Zr3CN2 (space group P-6m2), O substituting for N (site 1 of 2), 1 in 12 | r²SCAN | lattice constant a 3.222 Å | unit cell dimension c 16.58 Å | avg. dopant–NN distance (6 neighbors) 2.353 Å | change in average atomic volume 0.063 %
MgSb2Zr (space group P-3m1), (10-10) surface, 10.6 Å film | MS-B86bl (remark: doubtful: it includes the strain energy of another functional's geometry) | E_surf 0.76 J/m²
NbNi2Zn3 (space group P4/mmm) | HSE | DOS near EF (about ±0.4 eV) 0.352 states/eV per atom
W4S7Te (space group Pm), I substituting for S (site 6 of 7), 1 in 28 | BEEF-vdW (remark: doubtful: it includes the strain energy of another functional's geometry) | energy of substitution 2.56 eV